Formula	Space group	Case	Method	Remark	γ_surf [J m⁻²]
CuAl2-type Ta2Ni(1 0 1)	I4/mcm, no. 140	t_film = 7.5 Å	DFT (LDA)	-	3.1
HfTa2C3(0 0 1)	Immm, no. 71	t_film = 14.4 Å	DFT-PBE	-	3.6
InGaS3(10-10)	R32, no. 155	t_film = 5.6 Å	DFT-PBE	-	0.0
4H-ZnS(11-20)	P6_3mc, no. 186	t_film = 7.6 Å	DFT-r2SCAN	doubtful: it includes the strain energy of another functional's geometry	0.5
PtNiGeSi(1 0 0)	P2_1, no. 4	t_film = 4.9 Å	DFT-r2SCAN	doubtful: it includes the strain energy of another functional's geometry	0.7
PtGe2(0 1 0)	Pnnm, no. 58	t_film = 9.4 Å	PET-OMat-S (machine-learned potential)	-	0.9
MgLaAuAl(1 1 0)	F-43m, no. 216	t_film = 12.7 Å	PET-OMat-S (machine-learned potential)	-	0.7
PdNi(10-11)	R-3m, no. 166	t_film = 9.3 Å	MEAM (force field)	-	1.5